When In4GeSb2Te (I-42m, #121) is calculated with r²SCAN, the Hill shear modulus is 21.50 GPa, the E_VRH is 55.32 GPa, the elastic constant C11 is 62.06 GPa, the elastic constant C12 is 34.12 GPa, the elastic constant C13 is 33.33 GPa and the elastic constant C33 is 62.86 GPa.

We ran SevenNet-l3i5 (machine-learned potential) on Pd3Si4 (C2/m, #12) and found that its Hill shear modulus is 29.79 GPa, its E_VRH is 82.99 GPa, its VRH Poisson's ratio is 0.393, its aggregate compressional wave velocity VP is 5.168 km/s, its transverse wave speed cT in a polycrystalline solid is 2.170 km/s and its Debye temperature from elastic wave velocities is 288.8 K.

We ran SevenNet-l3i5 (machine-learned potential) on Ag5Pt3 (Cmmm, #65) and found that its Hill shear modulus is 36.71 GPa, its E_VRH is 100.9 GPa, its VRH Poisson's ratio is 0.374, its aggregate compressional wave velocity VP is 3.651 km/s, its transverse wave speed cT in a polycrystalline solid is 1.639 km/s and its Debye temperature from elastic wave velocities is 213.7 K.

We ran PET-OMat-S (machine-learned potential) on BeAg2SiTe3S (P1) and found that its Hill shear modulus is 18.52 GPa, its E_VRH is 49.22 GPa, its VRH Poisson's ratio is 0.328, its aggregate compressional wave velocity VP is 3.692 km/s, its transverse wave speed cT in a polycrystalline solid is 1.866 km/s and its Debye temperature from elastic wave velocities is 210.1 K.

When GaAuCd (Pnma, #62) is calculated with SevenNet-l3i5 (machine-learned potential), the Hill shear modulus is 5.45 GPa, the E_VRH is 15.92 GPa, the VRH Poisson's ratio is 0.461, the aggregate compressional wave velocity VP is 2.677 km/s, the transverse wave speed cT in a polycrystalline solid is 0.720 km/s and the Debye temperature from elastic wave velocities is 90.15 K.

When LiBC4N4 (P-43m) is calculated with GGA-PBEsol, the Hill shear modulus is 5.47 GPa, the E_VRH is 15.44 GPa, the elastic constant C11 is 33.01 GPa, the elastic constant C12 is 26.97 GPa and the elastic constant C44 is 8.14 GPa.

When TiPbSr2O6 (P4mm, #99) is calculated with MACE-MPA-0 (machine-learned potential) (remark: doubtful: it relaxed to a cell whose proportions differ from the given one's by over 8%), the Hill shear modulus is 33.80 GPa, the E_VRH is 88.29 GPa, the elastic constant C11 is 154.6 GPa, the elastic constant C12 is 76.54 GPa, the elastic constant C13 is 53.99 GPa and the elastic constant C33 is 72.65 GPa.

When FePd6Sb (P4/mmm) is calculated with PET-OMat-S (machine-learned potential), the Hill shear modulus is 50.08 GPa, the E_VRH is 135.1 GPa, the elastic constant C11 is 199.2 GPa, the elastic constant C12 is 126.9 GPa, the elastic constant C13 is 124.4 GPa and the elastic constant C33 is 192.6 GPa.